Computed values

PBEsol run on Cs₂PtH₄ (space group No. 136), (100)-oriented surface, slab thickness = 15.2 Å finished: ionization potential = 4.37 eV
LDA run on GaAlAsSb (space group R3m), (11-20) surface, 4.2 Å film finished: ionization potential = 5.35 eV
r²SCAN+rVV10 run on CaV₃O₈ (space group No. 12), (110)-oriented surface, slab thickness = 9.3 Å finished: ionization potential = 5.64 eV
HSE12 run on InAlAsSb (space group No. 31), (100)-oriented surface, slab thickness = 19.5 Å finished: ionization potential = 5.40 eV